{"formula": "cubic Y2O3", "sg": "Ia-3", "case": "Zr on Y's site next to a vacancy of O, charge -1, on the Y site with 6 O at 2.25 to 2.33 Å, atom: Zr with 5 O at 2.09 to 2.39 Å, part of the defect", "xc": "r2SCAN ΔSCF", "remark": "such values missed their lab check, which had only other elements; the ground state's spin is unsure; less sure, as charge may have moved towards the hole", "core-level Zr 3d binding-energy shift (relative to Zr on Y's site at charge +1) [eV]": -2.50, "final-state (screening) part of the Zr 3d shift (relative to Zr on Y's site at charge +1) [eV]": -0.98}
{"formula": "monoclinic ZrO2", "sg": "P21/c", "case": "Ti on Zr's site next to a vacancy of O, charge +2, on the O site with 3 Zr at 2.05 to 2.16 Å, atom: Zr with 6 O at 2.04 to 2.23 Å, 2.3 Å from the defect", "xc": "HSE06 ΔSCF on r2SCAN geometries", "remark": "such values missed their lab check, which had only other elements", "core-level Zr 3d binding-energy shift (relative to the perfect crystal) [eV]": 0.49}